PBEsol+D3 run on Na2SrPbI6 (space group R3) (remark: doubtful) finished: conduction-band effective mass = 1.24 m_e
PBEsol run on rhombohedral Ti2Ru3Sb2 (space group R3m) finished: conduction-band effective mass = 0.66 m_e
r2SCAN run on NaLi2Zr3Rh3Sn3 (space group Imm2) (remark: doubtful) finished: conduction-band effective mass = 2.27 m_e
HSE06 run on monoclinic SrNa2SiS3Se (space group Cm) finished: conduction-band effective mass = 0.28 m_e
MS-B86bl run on ZnTa2O6 (space group C2/m) finished: conduction-band effective mass = 0.91 m_e
PBEsol run on monoclinic BePbS2 (space group C2/m) (remark: doubtful: the gap is so narrow that the bands may be inverted) finished: conduction-band effective mass = 0.32 m_e
r2SCAN run on rhombohedral Mg2HgZn2O5 (space group R3m) finished: conduction-band effective mass = 0.20 m_e
r2SCAN run on tetragonal SrHgF4 (space group P4/mmm), (1,1) superlattice finished: conduction-band effective mass = 0.52 m_e